Simulation summary

## CaAuSi in C2/m
r²SCAN results
states at the Fermi level: 0.34 per eV per atom